Compound & Symmetry & System & Theory & Surface energy [J/m²] \\
\hline
gallium aluminum antimonide (GaAl$_4$Sb$_5$) & Imm2 & (100) facet, thickness t = 8.7 Å & DFT (PBEsol) & 0.62 \\
VNbAsP(100) surface & Imm2 & thickness t = 10.0 Å & SevenNet-0 (machine-learned potential) & 1.62 \\